First-principles data

Ta8Mo in I4/mmm by SG4 => density of states within about 0.2 eV of the Fermi level 1.202 states/eV per atom
K2NbCl6 in P-3m1, (10-10) surface, 11.9 Å film by DFT-HSE06 => density of states within about 0.2 eV of the Fermi level 0.445 states/eV per atom
ErSF in #129 by PBEsol+U (remark: not the ground state) => density of states within about 0.2 eV of the Fermi level 1.586 states/eV per atom, spin polarisation near the Fermi level -84.02 %, largest spin moment on one atom 2.698 μB
TiAl₃ intermetallic, (111)-oriented slab, ~9 Å thick by v2-sregTM => density of states within about 0.2 eV of the Fermi level 0.406 states/eV per atom
Sr₃RhIn₃Sn₂ intermetallic in #189 by DFT-PBEsol => density of states within about 0.2 eV of the Fermi level 0.643 states/eV per atom
gamma′-AlPt₃(311), 3.5 Å thick by r²SCAN+rVV10 (remark: doubtful) => density of states within about 0.2 eV of the Fermi level 0.905 states/eV per atom
palladium gold antimonide PdAuSb₂, (101̄0)-oriented slab, about 15 Å thick, with bismuth in place of the outermost antimony by TASK => density of states within about 0.2 eV of the Fermi level 0.416 states/eV per atom
vanadium tungsten silicide V₂WSi₂, (100)-oriented slab, approximately 10 Å thick, indexed in the ordered unit cell, with Ta on the outermost V sites by DFT-r2SCAN => density of states within about 0.2 eV of the Fermi level 0.599 states/eV per atom
HfZrBi intermetallic in #107 by r²SCAN+SOC => density of states within about 0.2 eV of the Fermi level 0.882 states/eV per atom, mean Fermi velocity 2.724 10⁵ m/s
ScIrCoGa in F-43m by DFT (LDA) => density of states within about 0.2 eV of the Fermi level 0.277 states/eV per atom, mean Fermi velocity 3.191 10⁵ m/s
LaAu₂ZnGa₂ intermetallic in #164, (112̄0) face, 4.4 Å thick by DFT-r2SCAN => density of states within about 0.2 eV of the Fermi level 0.621 states/eV per atom
Mg₂Rh intermetallic in #189, (101̄0) face, 12.9 Å thick by rev-vdW-DF2 => density of states within about 0.2 eV of the Fermi level 0.345 states/eV per atom